formula; system; functional; remark; result
In-substituted 4H-SiC (P63mc, 2.08% of C atoms replaced, dopant density 1.0×10²¹ cm⁻³); r2SCAN cell dimensions of the dopant-free crystal, periodic neutral dopants, h site 4-fold coordinated by Si, local point group 3m, spin-orbit effects excluded; r²SCAN; "not checked against measurements; another form is close in energy, and other methods may prefer it"; "computed mean energy of the lowest minority-spin impurity band in the gap (above the valence band edge) 1.29 eV; computed bottom of the lowest minority-spin impurity band in the gap (above the valence band edge) 1.23 eV; computed top of the lowest minority-spin impurity band in the gap (above the valence band edge) 1.32 eV; fractional occupancy of the lowest in-gap impurity band in the minority spin channel 100 %; share on In of the lowest minority-spin impurity band in the gap 30 %; neighbor-atom character around In of the lowest in-gap impurity band in the minority-spin channel 26 %"
3C-SiC (F-43m) with Ga on 3.7% of the C sites (1.8×10²¹ cm⁻³); periodic array of neutral dopants, at the undoped r2SCAN lattice, no spin-orbit coupling; LAK on r²SCAN geometries; "not checked against measurements; the valence band edge is ill-defined"; "computed mean energy of the lowest minority-spin impurity band in the gap (above the valence band edge) 0.75 eV; computed bottom of the lowest minority-spin impurity band in the gap (above the valence band edge) 0.31 eV; computed top of the lowest minority-spin impurity band in the gap (above the valence band edge) 1.81 eV; fractional occupancy of the lowest in-gap impurity band in the minority spin channel 95 %; share on Ga of the lowest minority-spin impurity band in the gap 33 %; neighbor-atom character around Ga of the lowest in-gap impurity band in the minority-spin channel 30 %"
N-substituted 4H-SiC (P63mc, 2.08% of Si atoms replaced, dopant density 1.0×10²¹ cm⁻³); r2SCAN cell dimensions of the dopant-free crystal, periodic neutral dopants, h site 4-fold coordinated by C, local point group 3m, spin-orbit effects excluded; r²SCAN; "not checked against measurements; another form is close in energy, and other methods may prefer it"; "computed mean energy of the lowest minority-spin impurity band in the gap (above the valence band edge) 0.27 eV; computed bottom of the lowest minority-spin impurity band in the gap (above the valence band edge) 0.11 eV; computed top of the lowest minority-spin impurity band in the gap (above the valence band edge) 0.47 eV; fractional occupancy of the lowest in-gap impurity band in the minority spin channel 100 %; share on N of the lowest minority-spin impurity band in the gap 22 %; neighbor-atom character around N of the lowest in-gap impurity band in the minority-spin channel 26 %"
Bi-substituted 4H-SiC (P63mc, 2.78% of C atoms replaced, dopant density 1.3×10²¹ cm⁻³); r2SCAN cell dimensions of the dopant-free crystal, periodic neutral dopants, h site 4-fold coordinated by Si, local point group 3m, spin-orbit effects excluded; HSE06 on r²SCAN geometries; "not checked against measurements; another form is close in energy, and other methods may prefer it; dopant states pin the Fermi level, so the carrier count is an estimate; the valence band edge is ill-defined"; "computed mean energy of the lowest minority-spin impurity band in the gap (above the valence band edge) 0.32 eV; computed bottom of the lowest minority-spin impurity band in the gap (above the valence band edge) 0.11 eV; computed top of the lowest minority-spin impurity band in the gap (above the valence band edge) 0.99 eV; fractional occupancy of the lowest in-gap impurity band in the minority spin channel 100 %; share on Bi of the lowest minority-spin impurity band in the gap 29 %; neighbor-atom character around Bi of the lowest in-gap impurity band in the minority-spin channel 15 %"